Compound	System	Method	Remark	Passivation reaction energy (negative if exothermic) exchanging atoms with grey As and Si (Fermi level at mid-gap of amorphous Si3N4) [eV]
substitutional As at a Si dangling-bond site back-bonded to three N atoms near the SiO₂/Si₃N₄ interface	z = 6.8 Å into amorphous Si₃N₄, with z = 0 at interface 1	HISS	one site in one model; not checked against measurements	3.00